formula, system, method, remark, result
beta-silicon nitride, "S_N defect, site: N 2c (3-fold axis), charge state: -1, w/o free-carrier scattering, directional avg.", PBEsol (partly with r2SCAN force constants) + T-matrix and Boltzmann transport, the same calculation in r2SCAN missed its lab check on dopants that give free carriers; the defect's scattering is probably a little low; this method makes the pure crystal's conductivity far too high, lattice thermal conductivity at 300 K (1e17 defects/cm³) 163 W/(m K); lattice thermal conductivity at 300 K (1e18 defects/cm³) 160 W/(m K); lattice thermal conductivity at 300 K (1e19 defects/cm³) 141 W/(m K); lattice thermal conductivity at 300 K (1e20 defects/cm³) 83.3 W/(m K); lattice thermal conductivity at 300 K (1e21 defects/cm³) 33.8 W/(m K)
the gas-phase protolysis SiCl(CH3)3 + PH3 → CH3SiCl(CH3)PH2 + CH4, -, ωB97X-D3(BJ), -, Si-C distance (reacting bond in the first reactant) 1.86 Å; Si-C Mayer bond order (reacting bond in the first reactant) 1.15; Hirshfeld charge on the Si in the first reactant 0.39 e; H-P distance (reacting bond in the second reactant) 1.42 Å; H-P Mayer bond order (reacting bond in the second reactant) 0.98